DFT results

formula & space group & theory & remark & net magnetic moment μ [μ_B/atom] \\
\hline
Y-Mo-Mn compound YMo$_2$Mn & P2$_1$/m, #11 & r²SCAN & - & 0.00 \\
Cs2RbAg3Bi2 & R-3m & r²SCAN & - & 0.00 \\
Sr$_2$CoSe$_4$ (strontium cobalt selenide) & P4/nmm, #129 & r²SCAN & - & 0.00 \\
A-type Y2O3 & P-3m1 & r²SCAN & - & 0.00 \\
PtCu$_2$P$_2$ (platinum copper phosphide) & Pca2$_1$, #29 & r2SCAN+rVV10 & - & 0.00 \\
Si2Se3 & P63/mmc & r2SCAN+rVV10 & - & 0.00 \\
Cr$_2$P (chromium phosphide) & Pnnm, #58 & r²SCAN & the magnetic order is undecided & 0.14 \\
CsV$_3$TeSe$_2$ & P2$_1$/m, #11 & r2SCAN+D4 & - & 0.32 \\